{"compound": "Zr2PtPd", "space_group": "No. 11", "method": "PBEsol", "remark": "doubtful", "electronic DOS in a window of about ±0.2 eV centered on the Fermi energy [states/eV per atom]": 0.527}
{"compound": "Hf3Co4Al", "space_group": "R-3m", "method": "LAK", "electronic DOS in a window of about ±0.2 eV centered on the Fermi energy [states/eV per atom]": 0.222, "near-E_F spin polarization [%]": 99.14, "maximum local spin moment [Bohr magnetons]": 1.377}
{"compound": "Pt5Ni", "space_group": "No. 123", "system": "spins alternating (001) planes", "method": "HISS", "remark": "doubtful: it includes the strain energy of another functional's geometry", "ΔE relative to the ferromagnetic (FM) start [meV per Ni atom]": 71.92}
{"compound": "PdPtB", "space_group": "Fdd2", "method": "HSE06", "calculated energy gap [eV]": 0.00}
{"compound": "WPd4", "space_group": "No. 87", "method": "vdW-DF-C09", "remark": "doubtful: the average over energy may be far from the value at the Fermi level itself, and can even change the other way", "electronic DOS in a window of about ±0.2 eV centered on the Fermi energy [states/eV per atom]": 0.752}
{"compound": "PdIn2SnO6", "space_group": "No. 146", "method": "PBEsol", "electronic DOS in a window of about ±0.2 eV centered on the Fermi energy [states/eV per atom]": 0.562}
{"compound": "MgCdHg2Se4", "space_group": "No. 156", "system": "P3m1 order with 10% unlike pairs", "method": "PBEsol", "calculated energy gap [eV]": 0.00}
{"compound": "LiAg3", "space_group": "No. 221", "method": "HSE06", "volume per atom [A^3/atom]": 17.0}